Computed values

| crystal | symmetry | case | method | result |
|---|---|---|---|---|
| monoclinic In2GaP2As | Cm | - | hybrid DFT (HSE06) | shortest interatomic distance 2.367 Å |
| orthorhombic Ba2Pt3CuGe4 | C222 | Co_{Pt} (4-fold site), site fraction 1/9 | optB88-vdW | DOS within ~0.4 eV of E_F 0.548 states/eV per atom |
| tetragonal BaLaAu4 (100) | I-4m2 | 4.2 Å thin film | HISS | theoretical E_gap 0.0 eV |
| rhombohedral K3CuC4N4 | R3c | - | DD-r2SCANH | theoretical max. energy gap near E_F 7.888 eV; theoretical energy separation between the highest filled and lowest empty states 7.888 eV |